At the N12-SX level, BiSbP2S2 (P1, No. 1) (remark: doubtful: it includes the strain energy of another functional's geometry) shows an energy of mixing from SbPS and BiPS in the P1 structure of -14.74 meV/atom.